DFT results

orthorhombic Ca2Cd2AsPCl2 (space group Pmm2) / DFT-PBE / E_mix (ref. CdCaAsCl and CdCaPCl, both P-6m2): -0.023 meV/atom